First-principles data

Mo₅Nb₆Ru (001) in Immm, 13.5 Å slab | HISS (remark: doubtful: it includes the strain energy of another functional's geometry) | surface energy: 3.20 J/m2
BiCs₃Te₃ in R3m | HSE | mean electron effective mass: 0.48 m_e
MgY2Ag in P4/mmm | GGA-PBEsol | bulk modulus: 55 GPa
AsF₅ORb₂ in I4mm | OFR2 | mean electron effective mass: 0.83 m_e
Zr3TiMoC5 in Cm, neutral C vacancy (site 5 of 5), 30-atom cell | HSEsol | density of states within about 0.4 eV of the Fermi level: 0.169 states/eV per atom
TaMoS2Te2 in Pm, sheet, 2 layers | HSE03 | density of states within about 0.2 eV of the Fermi level: 0.464 states/eV per atom
stannite Cu2ZnSiTe4 in I-42m | DD-r²SCANH | calculated widest gap near the Fermi level: 0.970 eV | calculated gap between filled and empty levels: 0.970 eV; vs experiment: band gap = 1.47 eV (tetragonal)
N₈Sc₅Y₃ in Cm, S_{N} (site 4 of 8), substitution level 1/16 | PET-MAD-S 1.6 (machine-learned potential) | substitution energy: 0.50 eV
stannite Cu₂HgSe₄Sn in I4̄2m, Cd_{Cu}, substitution level 1/8 | r²SCAN | lattice constant a: 5.931 Å | lattice constant c: 11.55 Å | mean distance from the doped site to its 4 nearest neighbours: 2.653 Å | change in volume per atom: 2.918 %
BiLuO₄ (001) in P2₁/c, 7.6 Å slab | HSE | electron affinity: 5.54 eV
GaSb₂Ti₃Zr₃ in P6̄2m, Bi_{Sb}, substitution level 1/6 | GGA-PBEsol | density of states within about 0.4 eV of the Fermi level: 0.601 states/eV per atom
Br₄Sb₄SeTe₃ in P3m1 | optB86b-vdW | hole mass (harmonic mean over directions): 0.843 m_e | energy of mixing from SbTeBr and SbSeBr in the P3m1 structure: 3.034 meV/atom
Cd4SSeTe2 in Pmm2, neutral S vacancy, 32-atom cell, from the pure elements | PET-OMat-S+D3(BJ) (machine-learned potential) | formation energy: 2.70 eV
MnRu₄V₅ in P4/mmm | BEEF-vdW | density of states within about 0.2 eV of the Fermi level: 1.400 states/eV per atom
CuRh₃ in I4/mmm, Li_{Cu}, substitution level 1/8 | GGA-PBEsol | substitution energy: -0.36 eV
Al₈Pt₅Ru₃ in Pm3̄m | DFT-LDA | calculated band gap: 0.00 eV